* indium monotelluride (P63/mmc): PBE+D3(BJ) lattice constant a 4.315 Å, lattice constant c 17.58 Å, density 5.681 g/cm³, mean distance to the nearest neighbour 2.824 Å, shortest distance from Te to its first shell of neighbours 2.859 Å, longest distance from Te to its first shell of neighbours 2.859 Å; vs experiment: InTe (tetragonal, I4/mcm): density 6.29 g/cm³